First-principles data

PBEsol on r2SCAN geometries gives Ta migration by the vacancy mechanism in ScAl (Pm-3m) (on Sc's site, paired with a vacancy of Sc) (remark: the same calculation in r2SCAN missed its lab check) a Q at fixed vacancy concentration of 1.63 eV. PBEsol on HSE06 geometries predicts that a silver atom occupying a gallium lattice site in wurtzite GaN (charge 0, spin 1, about Cs symmetry, nucleus: Ga with 4 N at 1.92 to 1.96 Å, 3.86 Å from the atom with the most spin, mean of 2 alike) has a CQ(⁶⁹Ga) of 5.48 MHz and a spin density integrated over the atom's Voronoi cell of 0.006 electrons. DFT (PBEsol) predicts that K migration by the interstitial mechanism in cubic Sc2O3 (Ia-3) (path: the lowest for long-range travel, charge +1) (remark: a rival form or path lies close; not checked against measurements) has a lowest principal component of the activation elastic dipole tensor, transition state minus the orientation average of the ground state (positive if the crystal expands) of -0.8 eV, an intermediate principal component of the activation elastic dipole, saddle point minus orientation-averaged ground state (positive if it expands the crystal) of 6.7 eV and a maximum eigenvalue of the elastic dipole difference P_saddle − ⟨Pgs⟩, with ⟨ ⟩ the average over orientations (positive = expansive) of 12.4 eV. RPBE at r2SCAN's lattice gives a vacant oxygen site neighboring a beryllium atom occupying a gallium lattice site in monoclinic Ga2O3 (charge +1, at a 4-fold site of Ga and a 3-fold site of O, Cs symmetry, local vibrational mode: the 2nd highest of 2) (remark: its lab check passed, but had no case like this) a harm. freq. of 932 cm^-1. TASK on r2SCAN geometries gives Sb_Ti-doped cubic SrTiO3 (Pm-3m) at 3.7% Ti-site occupancy (6.2×10^20 cm^-3) (periodic array of neutral dopants, at the undoped r2SCAN lattice, no spin-orbit coupling) (remark: not checked against measurements; forms that distort the whole host were lower) a doping-induced valence band edge shift (aligned at the host cores) of -0.050 eV, a Bloch spectral weight of the VB edge of 100 %, a fraction of the valence band edge state on antimony of 0.0 %, a ΔEC on doping (host-core aligned) of 0.068 eV, an unfolded spectral weight of the conduction band minimum of 90 % and a percentage contribution of antimony to the conduction band minimum (CBM) of 0.1 %. HSE06 on r2SCAN geometries predicts that an O atom (bonded to 3 Ga; 2.48 Å from the defect) at an O vacancy holding one H (charge -1; as H on metal; the missing O was bonded to 1 In, 1 Ga and 1 Zn; nearest metals Ga at 1.8 Å, Zn at 2.1 Å, In at 2.6 Å, Zn at 3.0 Å and Ga at 3.2 Å) in In-Ga-Zn oxide (amorphous, 1:2:1 metal atomic ratio) (remark: such values missed their lab check; a learned potential made the glass; it may ionize in a larger cell; metals trap two of the electrons, and in HSE06 such forms are almost never as stable as charge +1) has a nuclear quadrupole coupling constant C_Q of ¹⁷O of 6.05 MHz. DD-PBE0 on HSE06 geometries predicts that a niobium atom occupying a silicon lattice site in β-Si3N4 (charge -1, spin 1, about Cs symmetry, nucleus: Si with 4 N at 1.67 to 1.76 Å, 3.02 Å from the atom with the most spin, mean of 2 alike) (remark: the isotropic part lacks core polarization) has a ²⁹Si Fermi contact term of -10.4 MHz and an anisotropic part b of the silicon-29 hyperfine interaction (where A∥ = a + 2b) of 0.50 MHz. optB88-vdW//rev-vdW-DF2 gives the dissociation of adsorbed SiBrI into adsorbed SiI and adsorbed Br on the Si-terminated (021) surface of ZrSi2 (c < a < b setting) (remark: the same calculation in rev-vdW-DF2 missed its lab check) a reaction barrier measured from the adsorbed reactant of 0.16 eV. r2SCAN+rVV10 gives a free-standing (0001)-cut membrane of corundum-structured Al2O3 (R-3c) comprising 7 cationic layers (indexed on a 4.8 × 4.8 × 13.0 Å cell, 2×2 cell, bare, doped with 2 Mg for Al and 1 O vacancy per 78 Å² cell, dopants in the second cation layer) (remark: not checked against measurements) a site-averaged magnesium effective coordination number of 5.35, an average bond length d_avg at the Mg site of 1.989 angstrom, an average Bader effective charge of Mg of 1.65 e, a smallest magnesium–magnesium spacing of 4.70 angstrom, a shortest Mg–vacancy distance d(Mg–V_O) of 1.99 angstrom and an average change in host bond vectors far from the dopant sites of 0.01 angstrom. r2SCAN+rVV10 predicts that a free-standing ZrO2 slab (parent phase: monoclinic P21/c, orientation: (001), cation layers: 6) (2×1 cell, bare, doped with 1 Hf for Zr per 54 Å² cell, dopants in the middle layers) (remark: not checked against measurements) has a layer-resolved mean bond-vector change on doping, cation layer 1 from either surface, face-averaged of 0.00 angstrom, a layer-resolved mean bond-vector change on doping, cation layer 2 from either surface, face-averaged of 0.01 angstrom and a layer-resolved mean bond-vector change on doping, cation layer 3 from either surface, face-averaged of 0.01 angstrom. rev-vdW-DF2 gives the band of the O-H stretch of OH bonded to two Hf and Mo (one mode per cell) at the reacting site before the step O-H* + O-MoO2Cl* → (O)2MoO2* + HCl (earlier: MoO2Cl2 binds at O-H and loses Cl as HCl) on hydroxylated m-HfO2(001) surface at a bridging OH coverage of 7.6 nm⁻² (1.1 nm² cell) (remark: such values missed their lab check in r2SCAN+rVV10) a harm. freq. of 3617 cm^-1. PBEsol + Landauer transport predicts that Mg at the Σ7 (321)[-111] symmetric tilt grain boundary in fcc Rh (substituting for Rh, 3.7 solute atoms per nm²) (remark: the same calculation in r2SCAN missed its lab check on pure metals' clean boundaries; the solute changed the boundary's structure; may not be converged) has an added area-specific resistance vs. the undoped boundary of 0.151 fΩ m², a RA of 0.657 fΩ m², an average electron reflection coefficient of 60.1 % and a Landauer conductance per unit cross-sectional area of 0.9149 ×10¹⁵ S/m².